Computed values

Nb at the Si position (NbSi) in 3C-silicon carbide (No. 216) (q = +1, defect density 1×10²⁰ cm⁻³, without phonon-carrier scattering) was studied in r2SCAN + T-matrix and Boltzmann transport (remark: this method missed its lab check on dopants that give free carriers; the defect's scattering is probably a little low; may not be converged in the phonon mesh), where its suppression of the phonon thermal conductivity at 300 K equals 58 % and its Δ(1/κ) at 300 K equals 2.7 m K/kW. A Li interstitial (Li_{i}) in cubic diamond (carbon) (q = -1, defect density 1×10²⁰ cm⁻³, without phonon-carrier scattering) was studied in HSE06 (partly with r2SCAN force constants) + T-matrix and Boltzmann transport (remark: the same calculation in r2SCAN missed its lab check on dopants that give free carriers; from a small supercell, whose images affect the defect strongly), where its suppression of the phonon thermal conductivity at 300 K equals 62 % and its Δ(1/κ) at 300 K equals 0.63 m K/kW. Er at the Al position (ErAl) in corundum (alumina) (neutral defects, 1 × 10²⁰ cm⁻³, directionally averaged) was studied in PBEsol (partly with r2SCAN force constants) + T-matrix and Boltzmann transport (remark: the same calculation in r2SCAN missed its lab check; may not be converged in the phonon mesh), where its suppression of the phonon thermal conductivity at 300 K equals 33 % and its Δ(1/κ) at 300 K equals 13 m K/kW. Within HSE06 (partly with r2SCAN force constants) + T-matrix and Boltzmann transport, Y at the In position (YIn) in indium gallium zinc oxide (ZnInGaO4) (No. 160) (ordered structure, neutral defects, concentration 1 × 10²⁰ cm⁻³, directionally averaged) (remark: the same calculation in r2SCAN missed its lab check; the real, disordered material conducts heat much less well; probably a little high, from the phonon mesh) is found to have a suppression of the phonon thermal conductivity at 300 K of 2.5 % and a Δ(1/κ) at 300 K of 1.0 m K/kW.